Calculated properties

We ran r²SCAN+rVV10 on Cd₄SiSe₆ (Cc, No. 9) and found that its density is 5.52 g cm⁻³, its energy relative to competing phases is -15 meV/atom and its cohesive energy Ec is 3.07 eV per atom. In the lab, it shows a density of 5.58 g/cm³ (α, monoclinic, X-ray density, X-ray diffraction).